Calculated properties

Calculations on SnSi4Ge5 (space group I-4) (+1% uniaxial strain along [001]) with GFN1-xTB (tight binding) (remark: doubtful) yield a conduction-band effective mass of 0.30 mₑ.
With PBEsol, we obtain for Ga4 In1 N6 Y1 (space group P3m1) ((0001) plane strained biaxially by -1%) a conduction-band effective mass of 0.15 mₑ.
With PBEsol, we obtain for Au1 O4 Re1 (space group I41/a) (at the lattice parameters of AgReO4) a conduction-band effective mass of 0.53 mₑ.
With BLYP, we obtain for ordered Hf0.25Zr0.75O2 (space group Immm) (remark: doubtful) a conduction-band effective mass of 0.87 mₑ.
With PBE, we obtain for cubic CaTiO3 (space group Pm-3m) a conduction-band effective mass of 0.56 mₑ.
Calculations on SnSi4C5 (space group Imm2) with PBE yield a conduction-band effective mass of 0.30 mₑ.
With rSCAN, we obtain for β-zinc pyrovanadate (-3.6% strain applied along the [100] axis) a conduction-band effective mass of 1.50 mₑ.
With LDA, we obtain for Hf1 O4 Te1 (space group Cmmm) (remark: doubtful) a conduction-band effective mass of 0.43 mₑ.
Calculations on hexagonal diamond silicon (uniaxial [0001] strain of +2.4%, laterally clamped) with r2SCAN yield a conduction-band effective mass of 0.27 mₑ. As measured, unstrained Si (phase not stated) has an electron mass of 0.19 m_e (smallest effective mass).
With WC, we obtain for GeSi3O8 (space group C2) (+1.6% biaxial strain in the (001) plane) a conduction-band effective mass of 0.69 mₑ.
Calculations on α-mercurous molybdate with PBEsol yield a conduction-band effective mass of 0.56 mₑ.
Calculations on Al2 N3 Sc1 (space group P63mc) with PBEsol yield a conduction-band effective mass of 0.88 mₑ.